Calculated properties

Task: estimate the r²SCAN result for Zr₂HgN in P6₃/mmc.
Answer: volume 17.3 Å³/atom

Q: What does r²SCAN give for Ba5Zn2Ga3Pb in P-6m2?
A: The volume is 31.9 Å³/atom.

Task: estimate the r2SCAN+rVV10 result for Cs2NaInCl6 in Fm-3m.
Answer: volume 28.6 Å³/atom

Task: estimate the r²SCAN result for CsKHfCl6 in P21/m.
Answer: volume 30.1 Å³/atom

Task: estimate the r²SCAN result for BeP2N4 in R-3.
Answer: volume 9.3 Å³/atom

Task: estimate the r2SCAN+U result for CuCoMn₂O₆ in R3.
Answer: volume 9.6 Å³/atom

Task: estimate the GGA-PBEsol result for KAsH₂ in C2.
Answer: volume 20.1 Å³/atom

Q: What does GGA-PBEsol give for RhBe₂ in Fd3̄m?
A: The volume is 9.4 Å³/atom.